DFT results

| Compound | Symmetry | Method | Remark | Energy of formation [eV/atom] | experimental value |
|---|---|---|---|---|---|
| rutile SnO2 | P42/mnm | revTPSS | doubtful: it includes the strain energy of another functional's geometry | -1.8 | formation enthalpy -138.8 kcal/mol (rutile) |